DFT (r2SCAN) run on Pt3Te8 [R-3] finished: B_0 = 48 GPa
r2SCAN+rVV10 run on K3SmCl6 [R3, No. 146] finished: B_0 = 18 GPa